Simulation summary

* tetragonal GeO2 (100) surface, 6.6 Å film: LAK E_vac − E_VBM 8.93 eV